* amorphous Ta2O5 with 4.7 OH per nm², tetrakis(dimethylamido)hafnium adsorbed on a full inhibitor layer of (dimethylamino)trimethylsilane (bound by SiMe3(NMe2) + H* → SiC3H9* + C2H7N; 3.9 per nm²), 1.27 nm² cell: transition-state theory on ωB97M-V//r²SCAN+rVV10 (remark: not checked against measurements; one patch of a glass that a learned potential made; the slab has a lower form; with estimated vibrations) log10 of the rate constant of molecular desorption in s⁻¹ (150 °C) 10.8, log10 of the rate constant of molecular desorption in s⁻¹ (250 °C) 12.4
* isolated neutral Mg–Se diatomic system, lowest unrestricted SCF solution located: scalar-relativistic LDA (remark: unlike r2SCAN's) net number of unpaired spins (0.3 Å apart) 0.00
* ferroelectric orthorhombic (Pca2_1) Hf₀.₅Zr₀.₅O₂(001) sandwiched between short-circuited Si-terminated MoSi₂(001) electrodes, 8 cation planes thick, ordered alloy, tetragonal MoSi2 strained to fit the film, abrupt single-domain model, polarization counted from cubic fluorite: r²SCAN+rVV10 (remark: this method missed its lab check; includes any change in the interface's bonding) change in the electron barrier on polarization switching (pointing away from the electrode minus toward it) -0.68 eV, change in the electron barrier on polarization switching (pointing away from the electrode minus toward it, scaled to a thick film) -0.57 eV, effective screening length -0.046 Å
* non-crystalline In-Zn oxide of metal composition In:Zn = 1:1, Zn atom (neighbours O at 1.87, 1.91 and 2.00 Å; H at 1.63 Å; nearest metal Zn at 2.85 Å; 1.63 Å from the defect) at interstitial H (charge 0; as H on metal; nearest metals Zn at 1.6 Å, Zn at 1.9 Å, In at 2.4 Å, Zn at 3.1 Å and Zn at 3.2 Å): r²SCAN (remark: a learned potential made the glass; the structure isn't a minimum in HSE06; the isotropic part lacks core polarization; this form is never the stable one in HSE06) isotropic ⁶⁷Zn hyperfine coupling -33.8 MHz, principal ⁶⁷Zn hyperfine value (smallest in size) -14.2 MHz, principal ⁶⁷Zn hyperfine value (middle in size) -34.5 MHz, principal ⁶⁷Zn hyperfine value (largest in size) -52.6 MHz
* cubic wolfram (space group Im-3m), suspended (110)-oriented film, 4.04 nm in thickness,, thickness 18 ML, temperature 300 K, current direction [001]: r²SCAN (remark: not checked against measurements) ballistic conductance per width (Fermi level shifted by -0.2 eV) 47.0 G₀/nm, ballistic conductance per width (Fermi level shifted by -0.1 eV) 46.9 G₀/nm, ballistic conductance per width (Fermi level shifted by +0.1 eV) 50.7 G₀/nm, ballistic conductance per width (Fermi level shifted by +0.2 eV) 55.3 G₀/nm
* gas-phase reaction [AlCl2(SMe)]2 → 2 AlCl2(SMe): PBE0-D3(BJ) (remark: not checked against measurements) dissociation enthalpy at 298 K 216.9 kJ/mol, reaction entropy at 298 K and 1 bar 203 J/(mol K)
* N₂ on bare θ-TaN(0001) with an Ta outermost layer, non-dissociative adsorption, θ = 1.12 nm⁻²: rev-vdW-DF2 (remark: the same calculation in r2SCAN+rVV10 missed its lab check; the surface is metastable, as it has a lower form) adsorption energy (negative if bound) -2.73 eV
* the gas-phase reaction SbMeCl2 → SbCl2 + Me: a collision-limit estimate on r²SCAN-D4//PBE0-D3(BJ) (remark: not checked against measurements) log10 of an upper bound on the high-pressure rate constant in s⁻¹ (200 °C) -7.1, log10 of an upper bound on the high-pressure rate constant in s⁻¹ (300 °C) -2.8, log10 of an upper bound on the high-pressure rate constant in s⁻¹ (400 °C) 0.3
* amorphous In-Zn oxide (In:Zn = 5:1), O atom (neighbours Zn at 1.88 Å (which has 4 O), Zn at 1.90 Å (4 O), In at 2.04 Å (3 O); 3.71 Å from the defect) at an O vacancy (charge +1; the missing O was bonded to 1 In and 2 Zn; nearest metals In at 1.7 Å, Zn at 2.1 Å, Zn at 2.7 Å, In at 3.6 Å and In at 3.6 Å): r²SCAN (remark: a learned potential made the glass; this form is never the stable one in HSE06) net s spin on the atom (in its PAW sphere) 0.003 electrons, net p spin on the atom (in its PAW sphere) 0.055 electrons
* gaseous W(NH2)⁺, quintet, cation of: amidotungsten: ωB97X-D3(BJ) zero-point energy 0.673 eV
* non-crystalline silicon oxycarbide containing 9 atom % C but no H (simulation cell Si₄₂C₁₀O₆₄), one He atom: transition-state theory on r²SCAN on r²SCAN+rVV10 geometries (remark: not checked against measurements; the glass is a bond-switching model; uncertain by an order of magnitude or more; a real film may be far more permeable; in some cells the top is approximate, as no saddle converged) log10 of the permeability in mol/(m s Pa) (dilute gas, 25 °C, median over 5 cells) -15.9, log10 of the permeability in mol/(m s Pa) (dilute gas, 200 °C, median over 5 cells) -14.8, log10 of the permeability in mol/(m s Pa) (dilute gas, 400 °C, median over 5 cells) -14.2, log10 of the permeability in mol/(m s Pa) (dilute gas, 900 °C, median over 5 cells) -13.6
* gas-phase negative-ion formation process GeH + e⁻ → H⁻ + Ge: ωB97M-V//ωB97X-D3(BJ) (remark: not checked against measurements; an atom's spin-orbit lowering may be too small) thermochemical threshold energy at 0 K 2.04 eV
* Hf₀.₇₅Zr₀.₂₅O₂:La (Pca2₁, 12.5% cation-site substitution, 3.12% of O sites vacant for charge balance), fully relaxed Hf₂₁Zr₇La₄O₆₂ supercell, one special quasi-random structure: r²SCAN (remark: not checked against measurements) lattice constant a 5.297 Å, lattice constant b 5.114 Å, lattice constant c 5.167 Å
* (2×1) Si(100) with H on every dimer atom, one each, etch step (*Si)2SiF2 + HF(g) + NH3(g) → (*Si)SiF3 + *SiH + NH3(g) (HF breaking the Si-Si back bond, with NH3 as the proton's relay; once the site has reacted with 1 HF), surface unit cell of 1.18 nm²: r²SCAN+rVV10 zero-point correction to the activation barrier (from the adsorbed state) -0.07 eV, zero-point correction to the transition-state energy (relative to the separated reactants) 0.09 eV, zero-point correction to the co-adsorption energy of both molecules before reaction 0.16 eV, zero-point correction to the reaction energy (from the separated reactants to the separated products) 0.03 eV
* perovskite BaTiO3 with 2 Ca for Ba in 8 formula units, one quasi-random cell, stress-free, space group P4mm, pseudocubic axes a ≤ b ≤ c: LDA (remark: the same calculation in PBEsol on the r2SCAN+rVV10 structure missed its lab check) optical permittivity along a 6.38, optical permittivity along b 6.38, optical permittivity along c 5.80
* amorphous Ga₂O₃ (a-Ga₂O₃), Ga atom (neighbours O at 1.86, 1.92 and 1.94 Å; H at 1.54 Å; nearest metal Ga at 3.16 Å; 1.54 Å from the defect) at an O vacancy holding one H (charge +1; as H on metal; the missing O was bonded to 3 Ga; nearest metals Ga at 1.7 Å, Ga at 2.5 Å, Ga at 2.6 Å, Ga at 3.6 Å and Ga at 3.6 Å): r²SCAN (remark: not checked against measurements; a learned potential made the glass; includes a lasting rearrangement of the glass; without the cell's charged background, about 0.2 eV higher per unit of positive charge; with the core hole its sign may differ) initial-state Ga 1s binding-energy shift (relative to its element's mean in the defect-free film) 0.13 eV, initial-state Ga 1s binding-energy shift (relative to the same atom without the defect) -0.26 eV
* cubic ruthenium monoaluminide (space group Pm-3m), suspended (111)-oriented film, 0.78 nm in thickness,, 9 atomic layers, symmetric Al termination: r²SCAN relaxed interlayer spacing (layers 1 and 2 from the top) 0.617 Å, relaxed interlayer spacing (layers 2 and 3 from the top) 0.941 Å, relaxed interlayer spacing (layers 3 and 4 from the top) 0.883 Å
* wurtzite aluminium nitride, bromine substituting for nitrogen (BrN), charge state +2, free-carrier scattering neglected, defect concentration 1 × 10²⁰ cm⁻³, T = 300 K, RTA: r²SCAN + T-matrix and Boltzmann transport (remark: this method missed its lab check on dopants that give free carriers; the defect's scattering is probably a little low) phonon frequency (below which 50% of the heat is carried) 2.9 THz, phonon mean free path (below which 50% of the heat is carried) 450 nm
* Si₀.₅Ge₀.₅(100)-p(2×2) (bare surface, buckled dimers), reaction SiH3Me → SiH2Me* + H* (SiH3Me = methylsilane), 1.22 nm² surface unit cell: rev-vdW-DF2//r²SCAN+rVV10 (remark: not checked against measurements; one random arrangement of the alloy) reaction energy (from the separated reactants to the adsorbed products) -1.61 eV
* non-crystalline Ga-Zn oxide of metal composition Ga:Zn = 1:2, Zn atom (bonded to 4 O; 3.94 Å from the defect) at interstitial H (charge +1; as a hydroxyl; nearest metals Zn at 2.3 Å, Zn at 2.4 Å, Ga at 2.5 Å, Zn at 2.5 Å and Zn at 2.6 Å): r²SCAN (remark: such values missed their lab check; a learned potential made the glass) quadrupole coupling C_Q of ⁶⁷Zn 23.2 MHz, field-gradient asymmetry η 0.48
* hcp calcium metal: r²SCAN lattice constant a 3.934 Å, lattice constant c 6.477 Å [experiment: a = 3.98, c = 6.52 Å (hcp, above 450 C)]
* Sc at the Σ3 (112)[1-10] symmetric tilt grain boundary in bcc Mo, one solute atom per 0.73 nm²: PBEsol (remark: only its sign in r2SCAN was checked against measurements) Rice-Wang change in the work of separation per solute atom (negative if embrittling) (solute at its most stable site on either fracture surface) -1.25 eV
* V_N near the SiO₂/Si₃N₄ interface, 3-coordinated site (all Si) in amorphous Si₃N₄, 2.4 Å away from interface 2: HSE06 (remark: one site in one model; this method missed its lab check; includes rebonding) vertical level above valence band of amorphous Si3N4 (charge 0 to -1) 3.82 eV, relaxation energy after the vertical transition (charge 0 to -1) 1.11 eV, vertical level above valence band of amorphous Si3N4 (charge -1 to 0) 1.58 eV, relaxation energy after the vertical transition (charge -1 to 0) 1.14 eV, mass-weighted displacement ΔQ between the charge states (0/-1) 2.3 amu^½ Å
* gaseous NiCl(OH), name: chloro(hydroxo)nickel: ωB97M-V without VV10//ωB97X-D3(BJ) dipole moment 1.94 D
* gas-phase dissociative ionization e⁻ + GaCl2(NEtMe) → GaCl(NEtMe) + Cl⁺ + 2 e⁻: B2GP-PLYP-D3(BJ)//ωB97X-D3(BJ) (remark: not checked against measurements) thermochemical threshold energy at 0 K 17.21 eV
* In-Ga-Zn oxide (amorphous, 1:3:2 metal atomic ratio), Ga atom (neighbours O at 1.87, 1.88, 1.90 and 1.90 Å; nearest metal Zn at 2.89 Å; 4.84 Å from the defect) at an O vacancy holding one H (charge 0; as H on metal; the missing O was bonded to 3 Ga; nearest metals Ga at 1.9 Å, Ga at 1.9 Å, Ga at 2.0 Å, Ga at 3.3 Å and Ga at 3.3 Å): LAK on r²SCAN geometries (remark: a learned potential made the glass; it may ionize in a larger cell; this form is never the stable one in HSE06) net s spin on the atom (in its PAW sphere) 0.006 electrons, net p spin on the atom (in its PAW sphere) 0.005 electrons, net d spin on the atom (in its PAW sphere) 0.002 electrons
* Nb (space group Im-3m), free-standing 2.97 nm thick (111) film, 31 atomic layers, 300 K, current along [1-21]: PBEsol on rescaled r²SCAN geometries (remark: not checked against measurements; a slightly lower magnetic state may exist) ballistic conductance per width 28.3 G₀/nm, ballistic conductance per cross-sectional area 0.746 ×10¹⁵ S/m², ratio to the bulk's ballistic conductance per area 0.388, ratio to the bulk's conductivity (at the same constant relaxation time) 0.184
* elementary step SiH₃CH₃* → CH₃* + SiH₃* over the Si termination of C49-TiSi₂(021) indexed with a < c < b: harmonic transition-state theory on RPBE//rev-vdW-DF2 log10 of the backward rate constant in s⁻¹ (300 °C, per site at unit coverages) -8.5, log10 of the reaction probability per collision from the gas (300 °C) -20.7
* YPd (space group Cmcm): HSE06 (remark: not checked against measurements) Fermi surface area summed over both spins 24.2 Å⁻², mean Fermi velocity 6.64 ×10⁵ m/s, density of states at the Fermi level 0.548 states/(eV atom)
* LaNiBN (space group P4/nmm), r2SCAN structure: HSE06 + Boltzmann transport with a constant mean free path (remark: the same calculation in r2SCAN missed its lab check) ordinary weak-field Hall coefficient at 295 K (negative if electron-like) (field along a) -2.27 ×10⁻¹⁰ m³/C, ordinary weak-field Hall coefficient at 295 K (negative if electron-like) (field along c) -0.047 ×10⁻¹⁰ m³/C, ordinary weak-field Hall coefficient at 295 K (negative if electron-like) (averaged over directions) -1.53 ×10⁻¹⁰ m³/C
* polar orthorhombic (Pca21) ZrO₂ with 6.25% Ce on the cation sites, the dopants filling adjacent cation planes in turn, normal to the b axis, σ = 0, Zr₃₀Ce₂O₆₄ cell, uniform +P → tetragonal → −P switching: PBEsol (remark: the same calculation in r2SCAN+rVV10 missed its lab check; real films switch at far lower fields) intrinsic coercive field from the path's steepest slope (forward) 9.0 MV/cm, intrinsic coercive field from the path's steepest slope (backward) 9.1 MV/cm
* Si(OH)₃-NHSiH₃ + H₃PO₄ reaction in water (Si–N bond breaking, silicon nitride cluster model), associative pathway, 3 additional explicit waters, etchant concentration 1 mol/L: r²SCAN-D4/SMD//B3LYP-D4 (remark: this method missed its lab check; ωB97M-V's Si-N barriers are far below those from measured etch rates) Gibbs energy barrier at 25 °C (largest rise from the reactants or any minimum reached first) 34.1 kJ/mol, log10 of the Eyring rate per bond in s⁻¹ (25 °C, 1 mol/L of etchant) 6.8